An O atom (bonded to 2 In and 1 Zn; to 3 In and 1 Zn without the defect; 3.89 Å from the defect) at an O vacancy (charge +2; the missing O was bonded to 2 In, 1 Ga and 1 Zn; nearest metals Ga at 2.0 Å, Zn at 2.0 Å, In at 2.2 Å, In at 2.7 Å and In at 2.8 Å) in low-density a-InGaZnO4 model with ρ = 5.53 g·cm⁻³ was studied in HSE06 on r²SCAN geometries (remark: such values missed their lab check; a learned potential made the glass; the sign means little, as η is near 1), where its quadrupole coupling C_Q of ¹⁷O equals -3.68 MHz.

An O atom (bonded to 4 In; 3.52 Å from the defect) at interstitial H (charge +1; as a hydroxyl; nearest metals In at 2.5 Å, In at 2.6 Å, In at 2.8 Å, In at 2.9 Å and In at 2.9 Å) in amorphous phase of In-Ga-Zn-O with 10:1:1 cation stoichiometry was studied in LAK on r²SCAN geometries (remark: such values missed their lab check; a learned potential made the glass; the structure isn't a minimum in HSE06; includes a lasting rearrangement of the glass), where its quadrupole coupling C_Q of ¹⁷O equals 2.80 MHz.

An O atom (bonded to 4 In; 3.77 Å from the defect) at interstitial H (charge -1; as H on metal; nearest metals Zn at 1.7 Å, Zn at 1.8 Å, In at 2.8 Å, Zn at 2.9 Å and Zn at 3.1 Å) in amorphous In-Zn oxide (In:Zn = 1:1) was studied in LAK on r²SCAN geometries (remark: such values missed their lab check; a learned potential made the glass; usually not the lowest form at this charge), where its quadrupole coupling C_Q of ¹⁷O equals 1.25 MHz.

Within LAK on r²SCAN geometries, an O atom (bonded to 2 In and 2 Zn at 1.98 to 2.63 Å) in amorphous In-Ga-Zn oxide (In:Ga:Zn = 2:1:2) (defect-free, quenched sample 2) (remark: such values missed their lab check; a learned potential made the glass) is found to have a quadrupole coupling C_Q of ¹⁷O of 3.16 MHz.

Within HSE06 on r²SCAN geometries, an O atom (bonded to 2 In and 2 Ga; to 1 In and 2 Ga without the defect; 3.03 Å from the defect) at interstitial H (charge -1; as a hydroxyl; nearest metals Ga at 2.5 Å, Ga at 2.6 Å, In at 2.8 Å, Ga at 3.1 Å and Ga at 3.1 Å) in amorphous phase of In-Ga-Zn-O with 2:1:1 cation stoichiometry (remark: such values missed their lab check; a learned potential made the glass; it may ionize in a larger cell; metals trap two of the electrons, and in HSE06 such forms are almost never as stable as charge +1; includes a lasting rearrangement of the glass) is found to have a quadrupole coupling C_Q of ¹⁷O of 3.57 MHz.

Within LAK on r²SCAN geometries, an O atom (bonded to 1 In and 3 Zn at 1.91 to 2.22 Å) in amorphous In-Zn oxide (In:Zn = 1:3) (defect-free, quenched sample 3) (remark: such values missed their lab check; a learned potential made the glass) is found to have a quadrupole coupling C_Q of ¹⁷O of 1.28 MHz.

Within LAK on r²SCAN geometries, an O atom (bonded to 1 Ga and 3 Zn; 3.24 Å from the defect) at an O vacancy holding one H (charge -1; as H on metal; the missing O was bonded to 1 In, 1 Ga and 2 Zn; nearest metals Zn at 1.4 Å, Ga at 1.6 Å, Zn at 2.3 Å, In at 2.4 Å and Ga at 3.4 Å) in amorphous In-Ga-Zn oxide (In:Ga:Zn = 1:3:2) (remark: such values missed their lab check; a learned potential made the glass; it may ionize in a larger cell; metals trap two of the electrons, and in HSE06 such forms are almost never as stable as charge +1) is found to have a quadrupole coupling C_Q of ¹⁷O of 2.56 MHz.

Within DFT (r2SCAN), an O atom (bonded to 4 Zn at 1.95 to 2.33 Å) in amorphous In-Zn mixed oxide with a molar In-to-Zn ratio of 1:5 (quenched sample no. 2, free of defects) (remark: such values missed their lab check; a learned potential made the glass) is found to have a quadrupole coupling C_Q of ¹⁷O of 3.01 MHz and a field-gradient asymmetry η of 0.71.

An O atom (bonded to 4 Zn; 3.40 Å from the defect) at an O vacancy (charge +2; the missing O was bonded to 1 Ga and 2 Zn; nearest metals Zn at 1.9 Å, Ga at 2.4 Å, Zn at 2.5 Å, Ga at 2.8 Å and Zn at 3.6 Å) in amorphous In-Ga-Zn oxide (In:Ga:Zn = 1:3:6) was studied in HSE06 on r²SCAN geometries (remark: such values missed their lab check; a learned potential made the glass), where its quadrupole coupling C_Q of ¹⁷O equals -2.76 MHz.

An O atom (bonded to 1 In and 2 Ga; to 3 Ga without the defect; 1.99 Å from the defect) at an O vacancy (charge +2; the missing O was bonded to 2 In and 1 Ga; nearest metals Ga at 2.1 Å, In at 2.4 Å, In at 2.7 Å, Ga at 3.0 Å and Ga at 3.4 Å) in amorphous In-Ga mixed oxide with a molar In-to-Ga ratio of 1:2 was studied in LAK on r²SCAN geometries (remark: such values missed their lab check; a learned potential made the glass), where its quadrupole coupling C_Q of ¹⁷O equals 6.13 MHz.

Within r²SCAN with semicore states, an O atom (bonded to 2 In and 2 Zn at 1.95 to 2.21 Å) in amorphous phase of In-Ga-Zn-O with 3:1:2 cation stoichiometry (quenched sample no. 6, free of defects) (remark: such values missed their lab check; a learned potential made the glass) is found to have a quadrupole coupling C_Q of ¹⁷O of 1.51 MHz.

An O atom (bonded to 2 Ga; to 2 Ga and 1 Zn without the defect; 2.67 Å from the defect) at interstitial H (charge -1; as H on metal; nearest metals Ga at 1.6 Å, Zn at 1.7 Å, Ga at 2.5 Å, Ga at 3.0 Å and In at 3.0 Å) in amorphous phase of In-Ga-Zn-O with 2:3:1 cation stoichiometry was studied in DFT (r2SCAN) (remark: such values missed their lab check; a learned potential made the glass; usually not the lowest form at this charge; includes a lasting rearrangement of the glass), where its quadrupole coupling C_Q of ¹⁷O equals 4.59 MHz and its field-gradient asymmetry η equals 0.81.

Within DFT (r2SCAN), an O atom (bonded to 3 In and 1 Ga; 3.41 Å from the defect) at interstitial H (charge -1; as H on metal; nearest metals In at 1.9 Å, In at 1.9 Å, Zn at 3.0 Å, Ga at 3.3 Å and In at 3.4 Å) in amorphous phase of In-Ga-Zn-O with 2:2:1 cation stoichiometry (remark: such values missed their lab check; a learned potential made the glass; usually not the lowest form at this charge) is found to have a quadrupole coupling C_Q of ¹⁷O of 3.76 MHz and a field-gradient asymmetry η of 0.43.

Within HSE06 on r²SCAN geometries, an O atom (bonded to 3 In at 2.04 to 2.09 Å) in amorphous In2O3 (defect-free, quenched sample 2) (remark: such values missed their lab check; a learned potential made the glass) is found to have a quadrupole coupling C_Q of ¹⁷O of 5.66 MHz.

Within DFT (r2SCAN), an O atom (bonded to 1 In and 2 Zn; 2.78 Å from the defect) at interstitial H (charge -1; as H on metal; nearest metals In at 1.8 Å, In at 1.9 Å, Zn at 2.2 Å, Zn at 2.9 Å and Zn at 3.2 Å) in amorphous phase of In-Ga-Zn-O with 1:1:2 cation stoichiometry (remark: such values missed their lab check; a learned potential made the glass; usually not the lowest form at this charge; includes a lasting rearrangement of the glass; the sign means little, as η is near 1) is found to have a quadrupole coupling C_Q of ¹⁷O of 3.22 MHz and a field-gradient asymmetry η of 1.

Within LAK on r²SCAN geometries, an O atom (bonded to 3 In and 1 Zn; 3.30 Å from the defect) at an O vacancy holding two H (charge +2; as one H on metal and a hydroxyl; the missing O was bonded to 4 In; nearest metals In at 2.1 Å, In at 2.2 Å, In at 2.7 Å, In at 3.1 Å and In at 3.5 Å) in amorphous In-Zn mixed oxide with a molar In-to-Zn ratio of 2:1 (remark: such values missed their lab check; a learned potential made the glass) is found to have a quadrupole coupling C_Q of ¹⁷O of -1.40 MHz.

Within DFT (r2SCAN), an O atom (bonded to 2 In and 1 Ga; 3.06 Å from the defect) at an O vacancy (charge +2; the missing O was bonded to 1 In and 2 Ga; nearest metals Ga at 1.8 Å, In at 2.3 Å, Ga at 2.7 Å, Ga at 2.8 Å and In at 3.2 Å) in amorphous In-Ga oxide (In:Ga = 1:1) (remark: such values missed their lab check; a learned potential made the glass; includes a lasting rearrangement of the glass) is found to have a quadrupole coupling C_Q of ¹⁷O of 4.44 MHz and a field-gradient asymmetry η of 0.88.

An O atom (bonded to 3 In and 1 Zn at 2.01 to 2.24 Å) in amorphous In-Zn mixed oxide with a molar In-to-Zn ratio of 1:2 (quenched sample no. 2, free of defects) was studied in r²SCAN with semicore states (remark: such values missed their lab check; a learned potential made the glass), where its quadrupole coupling C_Q of ¹⁷O equals 3.27 MHz.

An O atom (bonded to 1 In and 3 Zn; 3.46 Å from the defect) at an O vacancy (charge 0; the missing O was bonded to 2 In and 2 Zn; nearest metals In at 1.4 Å, Zn at 2.2 Å, Zn at 2.6 Å, Zn at 2.6 Å and In at 2.7 Å) in amorphous phase of In-Ga-Zn-O with 5:1:6 cation stoichiometry was studied in LAK on r²SCAN geometries (remark: such values missed their lab check; a learned potential made the glass), where its quadrupole coupling C_Q of ¹⁷O equals -1.06 MHz.